Computed values

Compound, Symmetry, System, Method, Result
O8TiVW2, Imm2, "Vac_O^{×} (site 2 of 4), 36-atom supercell", r²SCAN+D3(BJ), mean density of states in a window of roughly ±0.4 eV centred on E_F 0.301 states/eV per atom; degree of spin polarisation around E_F 16.30 %; total spin moment m_s of the cell 3.641 μ_B; maximum local spin moment 1.478 μ_B
Na2NiO4Sn, P2/m, -, AK13, maximum local spin moment 1.643 μ_B